Calculated properties

Within PET-OMAD-S (machine-learned potential), a neutral Pd vacancy (7-fold site) in CaPd3Ge2 (P63/mmc) (36-atom cell, from the pure elements) is found to have a defect formation energy of 1.32 eV.
A neutral Nb vacancy (site 1 of 6) in Nb6WC2N5 (P1) (28-atom cell, from the pure elements) was studied in HSE06 (remark: doubtful: it includes the strain energy of another functional's geometry), where its defect formation energy equals 4.44 eV.
Within r2SCAN+D3(BJ), a neutral Zn vacancy in ZrPd6Zn (P4/mmm) (32-atom cell, from the pure elements) is found to have a defect formation energy of 2.72 eV.
Within MACE-MPA-0 (machine-learned potential), a neutral In vacancy (6-fold site) in In3Au3PdSn2 (P3m1) (36-atom cell, from the pure elements) is found to have a defect formation energy of 0.92 eV.
The neutral Mn self-interstitial in MnAu4Al2 (I4/mmm) (28-atom cell, from the pure elements) was studied in PET-OMat-S (machine-learned potential), where its defect formation energy equals 0.03 eV.
A neutral Mn vacancy in V3Mn (Pm-3n) (32-atom cell, V-rich) was studied in SevenNet-l3i5 (machine-learned potential), where its defect formation energy equals 1.83 eV.
A neutral Sn vacancy in HfRhSn (P-62c) (36-atom cell, from the pure elements) was studied in PET-OMat-S (machine-learned potential), where its defect formation energy equals 2.47 eV.
Within r2SCAN, a neutral As-on-Ta antisite defect in TaNb5AsP5 (P1) (48-atom cell, from the pure elements) is found to have a defect formation energy of 4.73 eV.
A neutral Ir-on-Al antisite in Y3IrAl3SnGe (P3) (27-atom cell, from the pure elements) was studied in r2SCAN+D3(BJ) (remark: doubtful: it includes the strain energy of another functional's geometry), where its defect formation energy equals 0.27 eV.
A neutral Ti vacancy (site 2 of 2) in HfTi4C5 (I4/mmm) (50-atom cell, from the pure elements) was studied in HSE06 (remark: doubtful: it includes the strain energy of another functional's geometry), where its defect formation energy equals 10.29 eV.
Within AM05, the neutral Li interstitial in Ge11Si (P31m) (72-atom cell, Ge-rich) (remark: doubtful: it includes the strain energy of another functional's geometry) is found to have a defect formation energy of 0.05 eV.
Within HSE06, a neutral Ca vacancy in CaY2AlO (P4/mmm) (30-atom cell, from the pure elements) (remark: doubtful: it includes the strain energy of another functional's geometry) is found to have a defect formation energy of 0.39 eV.
The neutral O interstitial in Na2Al2SSe3 (C2) (48-atom cell, from the pure elements) was studied in PBEsol, where its defect formation energy equals -1.47 eV.
A neutral In-on-S antisite defect (site 4 of 4) in Nb6InS8 (P3) (30-atom cell, from the pure elements) was studied in r2SCAN+SOC (remark: doubtful: it includes the strain energy of another functional's geometry), where its defect formation energy equals 3.87 eV.
Within PBEsol, a neutral Cs vacancy in CsNaPtAs2 (C2/c) (30-atom cell, from the pure elements) is found to have a defect formation energy of 1.65 eV.
Within HSE06, a neutral Ga-on-Sb antisite in GaGeSb (R-3m) (24-atom cell, from the pure elements) (remark: doubtful: it includes the strain energy of another functional's geometry) is found to have a defect formation energy of 1.22 eV.
Within PBEsol, a neutral Hf vacancy (site 1 of 3) in Hf5ZrN5 (C2/m) (44-atom cell, from the pure elements) is found to have a defect formation energy of 2.67 eV.
A neutral In vacancy (10-fold site) in Ba3In5 (P63/mmc) (32-atom cell, Ba-rich) was studied in HSE06 (remark: doubtful: it includes the strain energy of another functional's geometry), where its defect formation energy equals 0.75 eV.
Within MACE-MPA-0 (machine-learned potential), a neutral Ba vacancy in Ba2TiSnO6 (Fm-3m) (30-atom cell, from the pure elements) is found to have a defect formation energy of 8.00 eV.
Within PET-OMat-S (machine-learned potential), a neutral Ir vacancy (site 3 of 4) in W2Ir9Pt (P4/mmm) (48-atom cell, from the pure elements) is found to have a defect formation energy of 2.82 eV.
Within PET-OMAD-S (machine-learned potential), a neutral Mg-on-La antisite in MgLa3O (Pm-3m) (40-atom cell, from the pure elements) is found to have a defect formation energy of 0.54 eV.
Within r2SCAN, a neutral Al vacancy in BaAl2Sn2 (I4/mmm) (25-atom cell, from the pure elements) (remark: doubtful: it includes the strain energy of another functional's geometry) is found to have a defect formation energy of -0.18 eV.
A neutral Se-on-S antisite in La3Se2S (P-3m1) (24-atom cell, from the pure elements) was studied in MACE-MPA-0 (machine-learned potential), where its defect formation energy equals 0.38 eV.
The neutral Si self-interstitial in PdSi2P3 (Imm2) (30-atom cell, from the pure elements) was studied in LAK (remark: doubtful: it includes the strain energy of another functional's geometry), where its defect formation energy equals 3.41 eV.